Simulation summary

At the r2SCAN level, BiScO$_{4}$ (space group I4$_{1}$md, no. 109) shows a net magnetic moment of 0.00 μB per atom.

According to r2SCAN, BiCd$_{3}$O$_{6}$ (space group R$\bar{3}$, no. 148) has a net magnetic moment of 0.10 μB per atom.

At the B3LYP level, ZrSn$_{15}$O$_{32}$ (space group Fmmm, no. 69) shows a net magnetic moment of 0.00 μB per atom.

At the r2SCAN level, TlAg$_{16}$Mg$_{7}$O$_{32}$ (space group I$\bar{4}$, no. 82) shows a net magnetic moment of 0.00 μB per atom.

According to r2SCAN, Ca$_{3}$Pt$_{2}$Ga$_{2}$ (space group Pbcm, no. 57) has a net magnetic moment of 0.00 μB per atom.

At the r2SCAN level, Zr$_{3}$Tc$_{2}$Al (space group P$\bar{3}$m1, no. 164) shows a net magnetic moment of 0.00 μB per atom.

According to r2SCAN, Sr3Lu4O9 (space group R32) has a net magnetic moment of 0.00 μB per atom.

According to r2SCAN, Fe$_{4}$CoAl (space group P4/mmm, no. 123) has a net magnetic moment of 2.01 μB per atom.